Computed values

formula & space group & case & functional & result \\
\hline
hexagonal gallium nitride & - & +6.75% shear strain between [1-100] and [11-20] & Stillinger-Weber (force field) & lowest optical phonon frequency at Γ (imaginary shown as negative) 168.1 cm^-1 \\
TiCoMo & Imma & - & r2SCAN meta-GGA & lowest optical phonon frequency at Γ (imaginary shown as negative) 60.46 cm^-1 \\
HfTaCu & P4/nmm & - & HSE06 hybrid DFT & density of electronic states g(E) within roughly 0.2 eV on either side of the Fermi level 0.835 states/eV per atom \\
ordered PbGe1.5Si1.5 & Amm2 & - & DFT (PBEsol) & density of electronic states g(E) within roughly 0.4 eV on either side of the Fermi level 0.103 states/eV per atom; G_H 34.23 GPa; Hill-averaged Young's modulus 85.80 GPa; largest normal-mode wavenumber at the simulation cell's Brillouin-zone center 344.6 cm^-1; ν_H 0.253; longitudinal wave velocity of the polycrystalline aggregate 4.218 km s⁻¹ \\